Crystal & Case & Theory & Remark & Oxygen-17 quadrupolar coupling C_Q [MHz] \\
\hline
InGaZnO4 with an amorphous structure & O atom (bonded to 2 In, 1 Ga and 1 Zn; 3.86 Å from the defect) at interstitial H (charge -1; as a hydroxyl; nearest metals Zn at 2.4 Å, Zn at 2.5 Å, In at 2.6 Å, Zn at 3.0 Å and Ga at 3.4 Å) & LAK on r2SCAN geometries & such values missed their lab check; a learned potential made the glass; metals trap two of the electrons, and in HSE06 such forms are almost never as stable as charge +1 & -1.92 \\